Simulation summary

We ran r2SCAN with HSE06 band edges on Mg on Ga's site in ZnGa2GeN4 (I-42m) (in equilibrium with the phases into which the crystal would decompose) (remark: further charges may be stable) and found that its formation energy E_f of the defect with charge 0 for a Fermi level at the top of the valence band is 2.41 eV and its formation energy E_f of the defect with charge -1 for a Fermi level at the top of the valence band is 2.76 eV.
When As on S's site in Ba3ThSe5S2 (Imm2) (in the growth that favours it most) is calculated with r2SCAN+rVV10 with HSE06 band edges, the formation energy E_f of the defect with charge +1 for a Fermi level at the top of the valence band is 0.72 eV, the formation energy E_f of the defect with charge 0 for a Fermi level at the top of the valence band is 1.76 eV and the formation energy E_f of the defect with charge -1 for a Fermi level at the top of the valence band is 2.92 eV.
When Zr on La's site in LaBiO4 (C2/c) (in equilibrium with the phases into which the crystal would decompose) is calculated with r2SCAN with HSE06 band edges, the formation energy E_f of the defect with charge +1 for a Fermi level at the top of the valence band is -0.59 eV.
When interstitial yttrium (Yᵢ) in yttrium thiophosphate (YPS₄) (I4₁/acd) (Δμ at the growth limit of lowest defect ΔH_f) is calculated with r2SCAN with HSE06 band edges (remark: further charges may be stable), the formation energy E_f of the defect with charge +3 for a Fermi level at the top of the valence band is -1.91 eV, the formation energy E_f of the defect with charge +2 for a Fermi level at the top of the valence band is 0.09 eV and the formation energy E_f of the defect with charge +1 for a Fermi level at the top of the valence band is 1.76 eV.
When a chlorine-for-oxygen substitution (Cl_O) in Hf₃GeO₈ (P4̄3m) (crystallographic site 4e at (0.2, 0.2, 0.2), synthesis conditions most favoring the defect) is calculated with r2SCAN with HSE06 band edges (remark: further charges may be stable), the formation energy E_f of the defect with charge +1 for a Fermi level at the top of the valence band is -0.57 eV.
When Ru vacancy in Ru2Ge3 (Pbcn) (site 4c at 0 0.04 0.25, in the growth that favours it most) is calculated with r2SCAN with HSE06 band edges, the formation energy E_f of the defect with charge -2 for a Fermi level at the top of the valence band is 2.50 eV.
We ran r2SCAN with HSE06 band edges on a nitrogen-for-oxygen substitution (N_O) in CaZr₂TeO₈ (Cmmm) (4j site at (0, 0.28, 0.5), most favorable growth conditions for the defect) and found that its formation energy E_f of the defect with charge +1 for a Fermi level at the top of the valence band is 3.28 eV, its formation energy E_f of the defect with charge 0 for a Fermi level at the top of the valence band is 4.33 eV and its formation energy E_f of the defect with charge -1 for a Fermi level at the top of the valence band is 6.69 eV.
When In on Cd's site in AgCdInSe3 (Cm) (in the growth that favours it most) is calculated with r2SCAN+rVV10 with HSE06 band edges, the formation energy E_f of the defect with charge +1 for a Fermi level at the top of the valence band is -0.38 eV and the formation energy E_f of the defect with charge 0 for a Fermi level at the top of the valence band is 0.35 eV.
When interstitial sulfur (Sᵢ) in Na₆MgS₄ (P6₃mc) (Δμ at the growth limit of lowest defect ΔH_f) is calculated with r2SCAN with HSE06 band edges, the formation energy E_f of the defect with charge +2 for a Fermi level at the top of the valence band is -0.10 eV, the formation energy E_f of the defect with charge +1 for a Fermi level at the top of the valence band is 0.15 eV, the formation energy E_f of the defect with charge 0 for a Fermi level at the top of the valence band is 0.73 eV, the formation energy E_f of the defect with charge -1 for a Fermi level at the top of the valence band is 3.25 eV and the formation energy E_f of the defect with charge -2 for a Fermi level at the top of the valence band is 5.81 eV.
We ran r2SCAN+rVV10 with HSE06 band edges on a lithium-for-strontium substitution (Li_Sr) in orthorhombic antiperovskite Sr₃SiO (8d site (0.22, 0.03, 0.72), growth conditions most favorable to the defect) and found that its formation energy E_f of the defect with charge 0 for a Fermi level at the top of the valence band is 1.01 eV and its formation energy E_f of the defect with charge -1 for a Fermi level at the top of the valence band is 1.02 eV.
When S on Cd's site in Cd5SeS4 (R3m) (site 3a at 0 0 0.8, in the growth that favours it most) is calculated with r2SCAN+rVV10 with HSE06 band edges (remark: further charges may be stable), the formation energy E_f of the defect with charge +2 for a Fermi level at the top of the valence band is 2.08 eV, the formation energy E_f of the defect with charge +1 for a Fermi level at the top of the valence band is 1.90 eV, the formation energy E_f of the defect with charge 0 for a Fermi level at the top of the valence band is 2.28 eV, the formation energy E_f of the defect with charge -1 for a Fermi level at the top of the valence band is 3.61 eV and the formation energy E_f of the defect with charge -2 for a Fermi level at the top of the valence band is 5.15 eV.
We ran r2SCAN with HSE06 band edges on an erbium-for-strontium substitution (Er_Sr) in strontium selenite (SrSeO₃) (P2₁/m) (Δμ at the growth limit of lowest defect ΔH_f) and found that its formation energy E_f of the defect with charge +1 for a Fermi level at the top of the valence band is -1.50 eV, its formation energy E_f of the defect with charge 0 for a Fermi level at the top of the valence band is 1.95 eV and its formation energy E_f of the defect with charge -1 for a Fermi level at the top of the valence band is 5.72 eV.